Computed values

rev-vdW-DF2 run on Cr adatom on freestanding monolayer 1T-HfS2 finished: most stable charge with Fermi level in mid gap = 1 e
dielectric-dependent range-separated hybrid r²SCAN run on single-atom Cl adsorbate on the Se face of unsupported Janus 2H MoSSe monolayer finished: most stable charge with Fermi level in mid gap = -1 e, highest stable charge = 1 e, lowest stable charge = -1 e
HSE06 run on Si on Se's site in free-standing monolayer GaSe (remark: a charge is only barely stable) finished: most stable charge with Fermi level in mid gap = 0.00 e, highest stable charge = 1 e, lowest stable charge = -1 e
HSE06 run on Cs adatom on a freestanding 2H-MoS2 monolayer (remark: a further charge may be stable) finished: most stable charge with Fermi level in mid gap = 1 e, highest stable charge = 1 e, lowest stable charge = 0.00 e
dielectric-dependent range-separated hybrid r²SCAN run on Ni adatom on freestanding monolayer buckled arsenene finished: most stable charge with Fermi level in mid gap = 0.00 e, highest stable charge = 1 e, lowest stable charge = -1 e
dielectric-dependent range-separated hybrid r²SCAN run on substitutional Si on the S site in freestanding 1T-ZrS2 monolayer (remark: a further charge may be stable; a charge is only barely stable) finished: most stable charge with Fermi level in mid gap = 2 e, highest stable charge = 2 e, lowest stable charge = -2 e
HSE06 run on Ga on Mo's site in free-standing monolayer 2H-MoSe2 (remark: a charge is only barely stable) finished: most stable charge with Fermi level in mid gap = 0.00 e, highest stable charge = 1 e, lowest stable charge = -2 e
r²SCAN+rVV10 run on an adatom of Cs on free-standing monolayer h-BN (remark: a further charge may be stable) finished: most stable charge with Fermi level in mid gap = 1 e
r²SCAN+rVV10 run on Mn on Pt's site in free-standing monolayer 1T-PtSe2 finished: most stable charge with Fermi level in mid gap = 0.00 e
dielectric-dependent range-separated hybrid r²SCAN run on Au adatom on free-standing monolayer WSi2N4 (remark: a charge is only barely stable) finished: most stable charge with Fermi level in mid gap = -1 e, highest stable charge = 1 e, lowest stable charge = -1 e
rev-vdW-DF2 run on Ca adatom on a freestanding 2H-WS2 monolayer finished: most stable charge with Fermi level in mid gap = 1 e
dielectric-dependent range-separated hybrid r²SCAN run on an adatom of Si on free-standing monolayer InSe (remark: a further charge may be stable) finished: most stable charge with Fermi level in mid gap = 1 e, highest stable charge = 2 e, lowest stable charge = -1 e